Calculated properties

GFN1-xTB (tight binding) predicts that Al8P4As3Sb in P3m1 (-2.25% uniaxial strain along [11-20]) has a volume of 21.6 Å³ per atom. B3LYP gives wulfenite (lead molybdate) (at 6 GPa) a theoretical band gap of 4.04 eV. PBEsol gives V6Zn2C in I4/mmm (remark: doubtful) a phonon-limited resistivity at 300 K of 76.2 μΩ cm. LDA gives RbCu3Se2 in P-3m1, trigonal (remark: doubtful: it relaxed to a cell whose proportions differ from the given one's by over 8%) a lowest optical phonon at the zone centre (negative if imaginary) of 68.18 cm⁻¹.